Calculated properties

Formula & Symmetry & experiment & Method & Result \\
\hline
CeNa$_{2}$As$_{2}$ & P-3m1 & - & HSE06 hybrid DFT & computed smallest valence-to-conduction band separation at the same k-point 1.58 eV \\
vacancy-ordered double perovskite Cs$_{2}$TeCl$_{6}$ & - & density 3.51 g/cm³ (cubic) & HSEsol & computed smallest valence-to-conduction band separation at the same k-point 3.59 eV; mass density 3.49 g/cm³; formation energy ΔE$_{cp}$ relative to the most competing phases -93 meV per atom \\